formula, space group, system, method, result
hafnia (HfO₂), -, "film, in (001) orientation,, about 8 Å thick, with S for the outermost O", DFT-PBEsol, ionization potential 6.69 eV
trigonal Cd₂CaSb₂, P3̄m1, "neutral missing Cd atom (VCd), 30-atom cell", DFT-PBEsol, average outward breathing displacement of the defect's nearest neighbours -0.118 angstrom; maximum change in position of a host atom 0.195 angstrom